DFT results

compound	system	functional	remark	result
clean (111) surface of copper	tris(tert-butoxy)(hydroxy)silane adsorbed on a full inhibitor layer of butanethiol (bound by BuSH → C4H9S* + ½ H2; 6.1 per nm²), less one molecule per cell,, 1.48 nm² slab cell, gas phase at 10 Pa	transition-state theory on r²SCAN+rVV10	not checked against measurements; with estimated vibrations	log10 of the equilibrium fractional coverage by the intact molecule at 250 °C, ignoring reactions -10.6
bare Ru(0001)	reaction TiBr4 → TiBr3* + Br* at a full inhibitor layer of aniline (bound by aniline → C6H6N* + ½ H2; 1.9 per nm²), 1.57 nm² cell	rev-vdW-DF2//r²SCAN+rVV10	not checked against measurements; from a constrained structure, not a true saddle	transition-state energy relative to the separated reactants -3.38 eV; transition-state destabilization by the inhibitor (positive if raised), inhibited minus uninhibited surface at their respective best sites 0.35 eV
a-HfO2 with an OH site density of 6.7 sites/nm²	HfCl4 adsorbed on a full inhibitor layer of pivalic acid (bound by tBuCOOH + OH* → C5H9O2* + H2O; 3.3 per nm²), less one molecule per cell,, supercell area of 1.19 nm²	rev-vdW-DF2//r²SCAN+rVV10	not checked against measurements; includes a rearrangement of the surface; one patch of a glass that a learned potential made	molecular adsorption energy, E(surface + molecule) − E(surface) − E(molecule) -1.59 eV
a-SiO2 with an OH site density of 4.1 sites/nm²	MoO2Cl2 adsorbed on a full inhibitor layer of (dimethylamino)dimethyl(octyl)silane (bound by SiMe2(nOct)(NMe2) + H* → SiC10H23* + C2H7N; 2.8 per nm²), less one molecule per cell,, supercell area of 1.45 nm²	transition-state theory on optB88-vdW//r²SCAN+rVV10	not checked against measurements; one patch of a glass that a learned potential made; the reference layer relaxed to a lower form; the slab has a lower form; with estimated vibrations	base-10 logarithm of the rate constant for desorption of the intact molecule in s⁻¹ at 250 °C 11.2; base-10 logarithm of the rate constant for desorption of the intact molecule in s⁻¹ at 400 °C 12.8
O-precovered Mo(110) (θ = 0.5 ML, threefold hollows, 2×1 structure)	reaction C4H9S* → C4H9* + S* at a full inhibitor layer of butanethiol (bound by BuSH → C4H9S* + ½ H2; 5.0 per nm²), supercell area of 1.82 nm²	transition-state theory on rev-vdW-DF2//r²SCAN+rVV10	r2SCAN+rVV10 missed its lab check on layers' densities and losses; with estimated vibrations	250 °C rate constant in the forward direction, as log10(k/s⁻¹) 4.2
pristine TiN(100)	reaction [CHO2]* + Mo(CO)6 → [CHO2]Mo(CO)5* + CO at a full inhibitor layer of HCOOH (bound by HCOOH → CHO2* + ½ H2; 5.6 per nm²), less one molecule per cell,, 1.78 nm² slab cell, gas phase at 10 Pa	transition-state theory on optB88-vdW//r²SCAN+rVV10	not checked against measurements; from a constrained structure, not a true saddle; its electronic state is in doubt; with estimated vibrations	kB T² d ln k/dT for the reaction from the adsorbed state at 250 °C 1.65 eV; base-10 logarithm of the unimolecular rate constant from the adsorbed state in s⁻¹ at 250 °C -2.8
bare W(110)	reaction HfCp(OMe)3 → C8H13HfO3* + H* (by C-H scission; HfCp(OMe)3 = (cyclopentadienyl)trimethoxohafnium) at a full inhibitor layer of butanethiol (bound by BuSH → C4H9S* + ½ H2; 6.1 per nm²), less one molecule per cell,, 1.48 nm² cell, gas at 10 Pa	transition-state theory on r²SCAN+rVV10	not checked against measurements; an unconfirmed saddle; assumes that the H is carried off; the inhibitors move aside, over an unknown barrier; the reference layer relaxed to a lower form; with estimated vibrations	log10 of the net rate per site in s⁻¹ at 150 °C, ignoring competing reactions -19.9; log10 of the net rate per site in s⁻¹ at 250 °C, ignoring competing reactions -17.5; log10 of the net rate per site in s⁻¹ at 350 °C, ignoring competing reactions -15.9
bare cubic TaN(100), distorted	reaction MoCl5 → MoCl4* + Cl* at a full inhibitor layer of pyridine (bound by pyridine → C5H4N* + ½ H2; 5.2 per nm²), supercell area of 1.54 nm²	optB88-vdW//r²SCAN+rVV10	not checked against measurements; a product has no bond to the surface, and might desorb; its electronic state is in doubt; the ideal slab's distortion is peculiar to this cell; the reference layer relaxed to a lower form	ΔEr for forming the adsorbed products from the non-interacting reactants -1.21 eV